First-principles data

[PBE0] NaScZn4N4 in P2/m, (100) face, 17.3 Å slab: ionization potential = 4.4 eV
[DFT-PBE] LaCu2InO4 in C2/m, (010) face, 3.6 Å slab: ionization potential = 4.9 eV